DFT results

Crystal & Symmetry & Theory & Unit cell dimension a [Å] & c-axis length [Å] & Density ρ [g/cm³] & ⟨d$_{NN}$⟩ [Å] & Shortest bond length from O to its first coordination sphere [Å] & Longest O bond length in the first coordination shell [Å] \\
\hline
Sc$_2$FeVO$_6$ & #146 & r2SCAN & 5.196 & 13.95 & 4.472 & 1.985 & 1.958 & 2.197 \\